ZnGeSi2N4 (I-4) by r2SCAN → mass per unit volume 4.620 g/cc, mean nearest-neighbour distance 1.858 Å, unit-cell parameter a 4.708 Å, c-axis length 8.115 Å, average nearest-neighbor distance at the 4-coordinate Zn site 2.139 Å
L12 AuCu$_3$ by WC → Voigt-Reuss-Hill Poisson ratio ν$_{VRH}$ 0.357, v$_L$ (polycrystal) 4.353 km/s, polycrystalline transverse sound velocity 2.054 km/s, θ$_D$^el 293.5 K [lab value: Debye temperature 285 K (calorimetric, ordered)]